crystal  case  functional  remark  result
(110)-oriented germanium in which every top surface atom carries one H atom  etch step (*Ge)(*GeH)2GeF + HF(g) + NH3(g) → (*Ge)(*GeH)GeF2 + *GeH2 + NH3(g) (HF breaking the Ge-Ge chain bond, with NH3 as the proton's relay), computational cell spanning 1.36 nm² in the surface plane  HSE06-D3(BJ)//r2SCAN+rVV10  its k-points omit Γ, so the gap may be too wide  bottom of the slab's unoccupied states relative to vacuum at the end of the step, with any evolved gas removed -3.04 eV
hydroxylated monoclinic ZrO2(-111), with 2.3 terminal OH, 2.3 bridging OH and 2.3 H2O per nm²  reaction O-H* + HfCl4 → O-HfCl3* + HCl (first ligand exchange), calculated in a cell of 1.33 square nanometers  HSE06-D3(BJ)//r2SCAN+rVV10  -  position of the reacted slab's lowest empty electronic state relative to E_vac after release of any product gas -2.77 eV
H:Si(001)-2×1  reaction Ga(CH3)3(g) + H* → Ga(CH3)2* + CH4(g) (exchange with a surface group; the two bonds swap partners) at a surface Si atom, calculated in a cell of 2.36 square nanometers  HSE06-D3(BJ)//r2SCAN+rVV10  its k-points omit Γ, so the gap may be too wide  position of the reacted slab's lowest empty electronic state relative to E_vac after release of any product gas -3.09 eV
hydroxylated (101) face of α-cristobalite (SiO2) bearing 4.9 Q³ silanols per nm²  etch step (*O)3Si(CH3) + H(g) → (*O)3Si(CH2•) + H2(g) (H• taking H), computational cell spanning 1.63 nm² in the surface plane  HSE06-D3(BJ)//r2SCAN+rVV10  -  bottom of the slab's unoccupied states relative to vacuum at the end of the step, with any evolved gas removed -2.92 eV
β-Si3N4(0001) with 6.0 Cl and 6.0 NH per nm²  etch step (*N)2(*NH)SiCl + HF(g) → (*N)2(*NH)SiF + HCl(g) (HF replacing Cl), 1.50 nm² cell  r2SCAN+rVV10  one edge is a state of the slab's back  bottom of the slab's unoccupied states relative to vacuum at the end of the step, with any evolved gas removed -1.82 eV